B substituting for C in Si2CGe (space group Pmn21) (12.5% B) was studied in PBE, where its D(E) averaged from about 0.4 eV below to about 0.4 eV above E_F equals 0.127 states/eV per atom. A gallium atom occupying an aluminum lattice site (Ga_Al) (site 2 of 2) in NbNiAl₂ (space group I-4m2) (1 in 18) was studied in PBE, where its D(E) averaged from about 0.4 eV below to about 0.4 eV above E_F equals 0.797 states/eV per atom.